DFT results

crystal  symmetry  case  theory  remark  result
orthorhombic Co5GaC2  Immm  -0.5% biaxial strain in the (001) plane  r2SCAN  doubtful: it relaxed to a cell whose proportions differ from the given one's by over 8%  density of states within about 0.4 eV of the Fermi level 0.590 states/eV per atom; largest spin moment on one atom 1.781 μB; energy relative to the unstrained cell 0.505 meV/atom; mean in-plane stress, positive in tension -1.525 GPa
CdCr2VO6  R3  R3 order with 100% unlike pairs  SOGGA11  -  density of states within about 0.4 eV of the Fermi level 0.397 states/eV per atom; spin polarisation near the Fermi level 89.27 %; largest spin moment on one atom 2.791 μB
SrFeCr2O8  P-3m1  +1% uniaxial strain along [11-20]  r2SCAN  -  density of states within about 0.4 eV of the Fermi level 0.244 states/eV per atom; spin polarisation near the Fermi level -99.49 %; largest spin moment on one atom 3.782 μB; energy relative to the unstrained cell 0.326 meV/atom; uniaxial stress, positive in tension 0.781 GPa
BaNiSi  P213  -  r2SCAN  -  density of states within about 0.4 eV of the Fermi level 0.366 states/eV per atom
Pt2Al  Pmma  -3% biaxial strain in the (100) plane  rMS-RPBEl  -  density of states within about 0.4 eV of the Fermi level 0.246 states/eV per atom
tetragonal Ti4CoAu8Al3  P4/mmm  at 8 GPa  optB86b-vdW  -  density of states within about 0.4 eV of the Fermi level 0.834 states/eV per atom; spin polarisation near the Fermi level -18.78 %; largest spin moment on one atom 1.492 μB
orthorhombic CsCrS2  Immm  spins alternating (001) planes  PBEsol  -  density of states within about 0.4 eV of the Fermi level 0.746 states/eV per atom; largest spin moment on one atom 0.346 μB; energy relative to the ferromagnetic start 1.50 meV per Cr atom
orthorhombic TiAl3Cu12  Fmm2  -  r2SCAN  -  density of states within about 0.4 eV of the Fermi level 0.294 states/eV per atom